First-principles data

At the r2SCAN level, Sr4Ru2O9 (#150) shows a crystal density of 5.30 g/cm^3, an energy relative to competing phases of -50 meV per atom and an E_coh per atom of 5.34 eV/atom.
At the PBEsol level, Ti5Sn5O14 (#1) shows a shear modulus of 31 GPa and an E of 78 GPa.
At the r2SCAN+rVV10 level, Ag2MgSiSe4 (#121) shows a crystal density of 4.89 g/cm^3, an energy relative to competing phases of 55 meV per atom and an E_coh per atom of 3.55 eV/atom.
According to r2SCAN, V3Ga2C (#213) has a crystal density of 7.02 g/cm^3, an energy relative to competing phases of 27 meV per atom, an E_coh per atom of 5.02 eV/atom and a density of states at the Fermi energy of 0.46 per eV per atom.